Calculated properties

Calculations on Ti substituting for Hf paired with Si substituting for Hf (Ti_Hf–Si_Hf) in ferroelectric orthorhombic hafnia (charge +1, spin 1/2, about C1 symmetry, nucleus: Ti with 6 O at 1.84 to 2.24 Å, part of the defect, 5.13 Å from the atom with the most spin) with PBEsol on HSE06 geometries (remark: a lower, rearranged state exists; the electron may be partly the host's own) yield a site spin magnetisation (Voronoi-cell integration) of 0.000 electrons.
With r²SCAN on HSE06 geometries, we obtain for B substituting for C paired with As substituting for Si (B_C–As_Si) in 4H-silicon carbide (4H polytype, charge +1, spin 1/2, on the quasi-cubic site of C and the quasi-cubic site of Si, about C1 symmetry, nucleus: Si with 3 C at 1.87 to 1.90 Å and 1 B at 2.00 Å, 2.0 Å from the atom with the most spin) (remark: probably depends on the cell's size) a site spin magnetisation (Voronoi-cell integration) of 0.054 electrons.